## bond-breaking step MoCl5* → MoCl4* + Cl* on boron-precovered molybdenum (110), 23.2 B nm⁻², A = 1.12 nm²
rev-vdW-DF2 results
remark: this method missed its lab check on clean surfaces' barriers; the saddle is mainly another motion than the bond's breaking; further bonds break past the saddle
activation barrier from the adsorbed reactant: 0.21 eV
energy of the transition state relative to the gas-phase reactant: -1.10 eV

## loss of one H atom from adsorbed CHCHCHCHCH to the Ru(10-11) surface, leaving CHCHCHCHC* and H*
optB88-vdW//rev-vdW-DF2 results
remark: the same calculation in rev-vdW-DF2 missed its lab check
activation barrier from the adsorbed reactant: 0.28 eV

## the reaction AlH2(N(CH3)3)* → AlH2* + N(CH3)3* on Al/Sc-terminated Al3Sc(111)
optB88-vdW//rev-vdW-DF2 results
remark: the same calculation in rev-vdW-DF2 missed its lab check
activation barrier from the adsorbed reactant: 0.62 eV

## loss of one O atom from adsorbed PFO to the Ir(111) surface, leaving PF* and O*
rev-vdW-DF2 results
remark: this method missed its lab check
activation barrier from the adsorbed reactant: 1.57 eV

## the reaction Rh(CH3)(PF3)2* → Rh(PF3)2* + CH3* on Rh(211)
rev-vdW-DF2 results
remark: this method missed its lab check
activation barrier from the adsorbed reactant: 0.07 eV

## *SiHF3 → *SiHF2 + *F on the Ni/Si-terminated NiSi(111) facet
RPBE//rev-vdW-DF2 results
activation barrier from the adsorbed reactant: 1.07 eV
energy of the transition state relative to the gas-phase reactant: 1.16 eV